Formula & Symmetry & System & Method & Remark & Defect formation energy [eV] \\
\hline
PtCo7Si3Ge & Pm & neutral B interstitial, 24-atom cell, from the pure elements & PBEsol & - & 0.9 \\
molybdenum dichloride dioxide & Cc & neutral interstitial molybdenum (Mo_i), 30-atom supercell, referenced to the pure elements & HSE06 & doubtful: it includes the strain energy of another functional's geometry & -0.1 \\